amorphous SiO2 surface with an OH density of 4.1 nm⁻², reaction O-H* + AlCl3 → O-AlCl2* + HCl, surface cell area 1.45 nm², p = 10 Pa | transition-state theory on HSE06-D3(BJ)//r2SCAN+rVV10 (remark: r2SCAN+rVV10 missed its lab check on sticking probabilities; one patch of a glass that a learned potential made; the adsorbed and transition states count from slightly different forms of the surface; the slab has a lower form) | Arrhenius activation energy of the reaction from the adsorbed state (250 °C) 0.67 eV | log10 of the rate constant of the reaction from the adsorbed state in s⁻¹ (250 °C) 5.3